Calculated properties

At the r²SCAN+rVV10 level, pharmacolite (CaHAsO4·2H2O) shows an elastic constant C11 of 97.1 GPa, an elastic constant C12 of 32.0 GPa, an elastic constant C13 of 21.3 GPa, an elastic constant C22 of 99.9 GPa, an elastic constant C23 of 48.0 GPa and an elastic constant C33 of 74.7 GPa.
At the r2SCAN meta-GGA level, cubic Bi2O7Sn2 shows an elastic constant C11 of 286 GPa, an elastic constant C12 of 120 GPa and an elastic constant C44 of 77.7 GPa.
At the r²SCAN+U+rVV10 level, triclinic Cl6ISe6W in P-1 shows an elastic constant C24 of 1.5 GPa, an elastic constant C25 of 1.7 GPa, an elastic constant C26 of 3.0 GPa, an elastic constant C34 of 1.1 GPa, an elastic constant C35 of -1.8 GPa and an elastic constant C36 of 1.9 GPa.
According to r2SCAN meta-GGA, tetragonal Co3Ga2Zn in P4/mmm has an elastic constant C11 of 225 GPa, an elastic constant C12 of 118 GPa, an elastic constant C13 of 112 GPa, an elastic constant C33 of 242 GPa, an elastic constant C44 of 124 GPa and an elastic constant C66 of 128 GPa.
According to r2SCAN meta-GGA, tetragonal Ni2Si2Tm in I4/mmm has an elastic constant C11 of 254 GPa, an elastic constant C12 of 78.9 GPa, an elastic constant C13 of 114 GPa, an elastic constant C33 of 250 GPa, an elastic constant C44 of 89.9 GPa and an elastic constant C66 of 59.3 GPa.
At the r2SCAN meta-GGA level, trigonal ordered Mg0.5Zn0.5MoN2 in P-3m1 shows an elastic constant C11 of 539 GPa, an elastic constant C12 of 163 GPa, an elastic constant C13 of 89.8 GPa, an elastic constant C33 of 613 GPa, an elastic constant C44 of 68.8 GPa and an elastic constant C14 of -13.4 GPa.
According to r2SCAN meta-GGA, cubic CGa2Ta3 in P4_132 has an elastic constant C11 of 359 GPa, an elastic constant C12 of 151 GPa and an elastic constant C44 of 131 GPa.
At the r2SCAN meta-GGA level, tetragonal Al6AuCuLa2 in P4mm shows an elastic constant C11 of 158 GPa, an elastic constant C12 of 39.3 GPa, an elastic constant C13 of 65.6 GPa, an elastic constant C33 of 141 GPa, an elastic constant C44 of 66.7 GPa and an elastic constant C66 of 58.1 GPa.
At the r2SCAN meta-GGA level, orthorhombic CaPd2Si4Y in Amm2 shows an elastic constant C11 of 172 GPa, an elastic constant C12 of 62.1 GPa, an elastic constant C13 of 110 GPa, an elastic constant C22 of 145 GPa, an elastic constant C23 of 84.5 GPa and an elastic constant C33 of 169 GPa.
According to r2SCAN meta-GGA, alpha-BaCu2Se2 has an elastic constant C11 of 83.5 GPa, an elastic constant C12 of 46.1 GPa, an elastic constant C13 of 47.1 GPa, an elastic constant C22 of 111 GPa, an elastic constant C23 of 38.3 GPa and an elastic constant C33 of 118 GPa.
According to r²SCAN+rVV10, orthorhombic BaSe4SnSr2 in Imma has an elastic constant C11 of 80.7 GPa, an elastic constant C12 of 44.2 GPa, an elastic constant C13 of 14.7 GPa, an elastic constant C22 of 81.2 GPa, an elastic constant C23 of 14.8 GPa and an elastic constant C33 of 111 GPa.
At the r2SCAN meta-GGA level, orthorhombic SnSr2 in Pnma shows an elastic constant C44 of 15.1 GPa, an elastic constant C55 of 15.9 GPa and an elastic constant C66 of 23.9 GPa.